Computed values

With r2SCAN meta-GGA, we obtain for In4LiI5 (No. 166) (at the lattice parameters of Ag4LiI5) a lowest optical phonon frequency at Γ (imaginary shown as negative) of 44.74 cm-1.

With HSE06 hybrid DFT, we obtain for HfTaNb (No. 74) a lowest optical phonon frequency at Γ (imaginary shown as negative) of 31.62 cm-1.

With GGA-PBEsol, we obtain for wurtzite aluminum nitride (No. 186) ([0001]–[1-100] shear strain: +0.75%) a lowest optical phonon frequency at Γ (imaginary shown as negative) of 235.4 cm-1, a lattice thermal conductivity (κ_xx + κ_yy + κ_zz)/3 at 300 K of 308.2 W/(m·K), a lattice thermal conductivity κ_⊥ (normal to c) at 300 K of 320.4 W/(m·K), a phonon thermal conductivity along the c-axis at 300 K of 284.0 W/(m·K) and a directionally averaged lattice thermal conductivity at 300 K without isotope scattering of 308.6 W/(m·K). In the lab, unstrained AlN (2H, P63mc) shows a thermal conductivity of 2.85 W/(cm K). In the lab, unstrained AlN (P63mc) shows a thermal conductivity of 170 W/(m K) (manufacturer's data) and a thermal conductivity of 170 W/(m K) (packaging ceramic).

Calculations on KNaCdSe2 (No. 119) with GGA-PBEsol yield a lowest optical phonon frequency at Γ (imaginary shown as negative) of 45.94 cm-1.

With r2SCAN meta-GGA, we obtain for MgRhZn (No. 38) (biaxial ε_∥ = +2%, (100) plane) a lowest optical phonon frequency at Γ (imaginary shown as negative) of 83.86 cm-1.

Calculations on SrCuBi (No. 194) with DFT-LDA yield a lowest optical phonon frequency at Γ (imaginary shown as negative) of 48.99 cm-1.

With r2SCAN+D3(BJ), we obtain for NaLiCuPS4 (No. 82) (biaxial ε_∥ = +1.6%, (001) plane) a lowest optical phonon frequency at Γ (imaginary shown as negative) of 75.66 cm-1, a mean electronic dielectric constant ε_∞ of 5.189, a long-wavelength refractive index n_∞ averaged over polarisation directions of 2.278 and a signed birefringence (n_ε − n_ω) of -0.042.

With r2SCAN meta-GGA, we obtain for Mo2RuIr5Al4 (No. 139) (uniaxially strained by -1.6% along [100]) a lowest optical phonon frequency at Γ (imaginary shown as negative) of 99.63 cm-1.

Calculations on Sc4Sb3S (Cmmm) with MACE-MPA-0 (machine-learned potential) yield a lowest optical phonon frequency at Γ (imaginary shown as negative) of 66.32 cm-1.

Calculations on KAgHfF6 (No. 149) with DFT-LDA yield a lowest optical phonon frequency at Γ (imaginary shown as negative) of -26.64 cm-1.

Calculations on Al6Si5 (R-3c) (-1.6% biaxial strain in the (0001) plane) with HSE06 hybrid DFT yield a lowest optical phonon frequency at Γ (imaginary shown as negative) of 73.05 cm-1.

With r2SCAN meta-GGA, we obtain for Al2SiTe (I-42d) (+2.25% shear strain between [001] and [100]) a lowest optical phonon frequency at Γ (imaginary shown as negative) of 80.99 cm-1.

Calculations on WNbSi (Pmmn) with GGA-PBEsol yield a lowest optical phonon frequency at Γ (imaginary shown as negative) of 117.9 cm-1, an electron-phonon coupling parameter of 0.430 and an electronic mean free path at T = 300 K of 4.788 nm.

With HSE06 hybrid DFT, we obtain for MgTi2Rh (No. 99) (under 6 GPa) a lowest optical phonon frequency at Γ (imaginary shown as negative) of 172.0 cm-1.

With HSE06 hybrid DFT, we obtain for ZrPtGe (No. 186) a lowest optical phonon frequency at Γ (imaginary shown as negative) of 82.04 cm-1.

With r2SCAN+D3(BJ), we obtain for InGeAsS (P3m1) a lowest optical phonon frequency at Γ (imaginary shown as negative) of 50.97 cm-1.

Calculations on Ta4AlSi (No. 97) with PET-MAD-S 1.6 (machine-learned potential) yield a lowest optical phonon frequency at Γ (imaginary shown as negative) of 95.65 cm-1.

Calculations on RbBiOTe (R3m) with GGA-PBEsol yield a lowest optical phonon frequency at Γ (imaginary shown as negative) of 26.97 cm-1.

With PET-OMAD-S (machine-learned potential), we obtain for ordered Cs0.6Li0.4Br (No. 44) a lowest optical phonon frequency at Γ (imaginary shown as negative) of 29.24 cm-1.

Calculations on CdBe3S3Se (Pmm2) (+3% uniaxial strain along [100], other dimensions held) with MACE-MPA-0 (machine-learned potential) yield a lowest optical phonon frequency at Γ (imaginary shown as negative) of 68.18 cm-1.

Calculations on Ba2LaRuO6 (P-1) (+0.5% biaxial strain in the (100) plane) with r2SCAN meta-GGA (remark: not the ground state) yield a lowest optical phonon frequency at Γ (imaginary shown as negative) of 49.50 cm-1.

Calculations on HgRhF6 (No. 148) with GGA-PBEsol yield a lowest optical phonon frequency at Γ (imaginary shown as negative) of 101.1 cm-1.

Calculations on HRhSe2 (Pmn21) (on the lattice of HRhS2) with rVV10 yield a lowest optical phonon frequency at Γ (imaginary shown as negative) of 66.90 cm-1.

Calculations on ScZn5 (No. 216) with GGA-PBEsol yield a lowest optical phonon frequency at Γ (imaginary shown as negative) of 73.37 cm-1.

Calculations on Ti3Ga (No. 194) (at the lattice parameters of Ti3Sn) with HSE06 hybrid DFT yield a lowest optical phonon frequency at Γ (imaginary shown as negative) of 95.10 cm-1.

With HSE06 hybrid DFT, we obtain for Ti5Ge (No. 65) a lowest optical phonon frequency at Γ (imaginary shown as negative) of 153.9 cm-1.

With GGA-PBEsol, we obtain for Ga2SiTe (No. 122) (uniaxially strained by +1% along [001]) a lowest optical phonon frequency at Γ (imaginary shown as negative) of 57.80 cm-1.

Calculations on 1T-niobium diselenide (uniaxially strained by +0.75% along [1-100]) with HSE06+D3(BJ) yield a lowest optical phonon frequency at Γ (imaginary shown as negative) of 159.7 cm-1.

With PET-OMat-S (machine-learned potential), we obtain for CsVCl6 (No. 12) a lowest optical phonon frequency at Γ (imaginary shown as negative) of 38.67 cm-1.

With PET-OMat-S (machine-learned potential), we obtain for Cu2CdSiS2Te2 (No. 5) a lowest optical phonon frequency at Γ (imaginary shown as negative) of 48.89 cm-1.

Calculations on RhSn2 (No. 140) (biaxially strained by +3% in the (110) plane, cell otherwise fixed) with HSE06 hybrid DFT yield a lowest optical phonon frequency at Γ (imaginary shown as negative) of 79.59 cm-1.

With GGA-PBEsol, we obtain for delafossite copper gallium oxide (No. 166) a lowest optical phonon frequency at Γ (imaginary shown as negative) of 130.5 cm-1, a mean electronic dielectric constant ε_∞ of 6.044, a long-wavelength refractive index n_∞ averaged over polarisation directions of 2.458 and a signed birefringence (n_ε − n_ω) of -0.305.